Calculated properties

Task: estimate the PBEsol on HSE06 geometries result for Zn on Ga's site in wurtzite GaN in P63mc (charge 0, spin 1/2, about Cs symmetry, nucleus: Ga with 4 N at 1.93 to 1.96 Å, 5.0 Å from the atom with the most spin, mean of 2 alike) (remark: the isotropic part lacks core polarization).
Answer: isotropic hyperfine parameter a(⁶⁹Ga) -12.4 MHz and b(⁶⁹Ga) (axial hf term, A∥ = a + 2b) 2.82 MHz

Task: estimate the HSE06 hybrid DFT result for a complex of a vacant Ga site and an Al-on-Ga substitution in β-gallia in No. 12 (charge -1, spin 1, on the Ga site with 4 O at a mean 1.84 Å and the Ga site with 4 O at a mean 1.84 Å, about C2h symmetry, nucleus: Ga with 4 O at 1.82 to 1.88 Å, 3.23 Å from the atom with the most spin, mean of 4 alike) (remark: the isotropic part lacks core polarization).
Answer: isotropic hyperfine parameter a(⁶⁹Ga) -1.57 MHz and b(⁶⁹Ga) (axial hf term, A∥ = a + 2b) 0.20 MHz

Q: What does r2SCAN on HSE06 geometries give for a complex of interstitial H and interstitial F in indium gallium zinc oxide (InGaZnO4) in No. 10 (Ga and Zn ordered in rows, charge +1, spin 1/2, about C1 symmetry, nucleus: Ga with 4 O at 1.81 to 1.86 Å, 2.6 Å from the atom with the most spin) (remark: a lower, rearranged state exists; the isotropic part lacks core polarization; in a test radical the isotropic part was over 25% off the all-electron value)?
A: The isotropic hyperfine parameter a(⁶⁹Ga) is -42.6 MHz and the b(⁶⁹Ga) (axial hf term, A∥ = a + 2b) is -0.29 MHz.